* oxygen vacancy with 2 incorporated hydrogen atoms near the interface of amorphous HfO₂ on amorphous SiO₂, a-HfO₂ side of interface 1, d = 1.2 Å: HSE06 (remark: one site in one model; a metastable level; the passivant doesn't stay bonded at the defect; this method missed its lab check) (+4/+3) charge transition level above the VBM of amorphous HfO₂ 4.12 eV, (+3/+2) charge transition level above the VBM of amorphous HfO₂ 1.55 eV
* Hf-site Al near the a-HfO₂/a-Al₂O₃ interface, 2.2 Å from interface 2 in a-HfO₂, coordinated by 6 O: r2SCAN (remark: one site in one model; involves a charge at which the stack's own anions bond to each other; not converged with the cell's size; the same calculation in HSE06 missed its lab check) (+1/-1) charge transition level above the VBM of amorphous HfO₂ 0.69 eV